V5Cr (space group Cmmm), (100) surface, 8.3 Å film by HSE06 => vacuum work function 4.71 eV
Zn₂HgTe₃ (space group No. 44) by PBEsol => transverse elastic wave velocity in the polycrystal 1.750 km s⁻¹, Debye characteristic temperature from elastic data 187.8 K
Zr2NbAu (space group P4/mmm), neutral Au-on-Nb antisite, 32-atom cell by r2SCAN => DOS within ~0.4 eV of E_F 0.990 states/eV per atom
HgSnS₂ (space group No. 164) by rev-vdW-DF2 => C44 6.25 GPa, ν (Hill average) 0.265
CrRbSe₂ (space group No. 166) by HSE06 => magnetic moment per atom 0.75 μB per atom
ZrS2Br2, neutral S vacancy (site 1 of 2) in a sheet, 30-atom cell by r2SCAN (remark: doubtful) => EA 4.67 eV
In4ClI3 (space group Cmmm), Pd substituting for In (next to 1 Cl and 5 I), 1 in 16 by HSE06 => net μ_spin per cell 1 μB, largest atomic spin magnetic moment 0.658 μB
Sr2In (space group P31m), neutral In vacancy (9-fold site), 27-atom cell, Sr-rich by HSE06 (remark: doubtful: it includes the strain energy of another functional's geometry) => ΔE_f 0.14 eV